Task: estimate the r2SCAN+D4 result for SiF4 in I-43m.
Answer: lattice energy U_L 40.1 kJ mol⁻¹

Task: estimate the r2SCAN+rVV10 result for KNiBr3 in Pnma.
Answer: max. atomic moment 1.46 μB, magnetization 0.00 T and E(lowest non-FM order) − E(FM) -172 meV per magnetic atom

Task: estimate the DFT-r2SCAN result for BaCO3 in P41212.
Answer: magnetic moment per atom 0.00 μB/atom

Task: estimate the HSE06 with spin-orbit coupling result for TiIrP in F-43m.
Answer: theoretical E_g 1.70 eV